We ran PET-OMat-S (machine-learned potential) on a sheet of NbS2 and found that its mean in-plane Young's modulus of the sheet is 71.72 N/m.

When Mg₂ZrTiO₆ (space group P4/mmm) is calculated with rigid-ion Morse (force field), the volume is 13 Å³/atom.

We ran PET-MAD-S 1.6+D3(BJ) (machine-learned potential) on δ-gallium selenide and found that its formation energy is -0.7 eV/atom. As measured, GaSe (phase not stated) has a formation enthalpy of -35 kcal/mol (298 K, combustion calorimetry).

We ran DFT-PBEsol on CoPt (space group P63/mmc) (spins alternating (0001) planes) and found that its lattice constant a is 2.673 Å, its lattice constant c is 8.434 Å, its density is 16.17 g/cm³ and its mean distance to the nearest neighbour is 2.613 Å. In experiments on CoPt (P4/mmm), the density is 15.5 g/cm³ (equiatomic permanent-magnet alloy).